Simulation summary

Q: What does harmonic transition-state theory on rev-vdW-DF2 give for SiH3OH* dissociation to SiH2OH* + H* at the (111) surface of molybdenum (remark: this method missed its lab check on barriers; it probably has a faster way to split)?
A: The base-10 logarithm of the forward reaction rate constant in s⁻¹ at 200 °C is 12.9, the base-10 logarithm of the forward reaction rate constant in s⁻¹ at 300 °C is 12.9, the base-10 logarithm of the forward reaction rate constant in s⁻¹ at 400 °C is 12.9, the log10 of the reverse rate constant in s⁻¹ at 300 °C, per site at unit coverages is 0.4 and the base-10 logarithm of the reactive sticking coefficient at 300 °C is 0.0.

Task: estimate the harmonic transition-state theory on rev-vdW-DF2 result for the reaction Ru(CH2CHCHCH2)(PhEt)* + O* → Ru(PhEt)* + CH2CHCHCH2O* on Ru(10-15) (PhEt: ethylbenzene) (remark: this method missed its lab check on barriers; only an estimate, as no saddle converged).
Answer: common logarithm of the rate constant of the forward reaction in s⁻¹ per site, at 200 °C and unit coverages 1.5, common logarithm of the rate constant of the forward reaction in s⁻¹ per site, at 300 °C and unit coverages 3.4, common logarithm of the rate constant of the forward reaction in s⁻¹ per site, at 400 °C and unit coverages 4.8 and log10 of the reverse rate constant in s⁻¹ at 300 °C, per site at unit coverages -1.5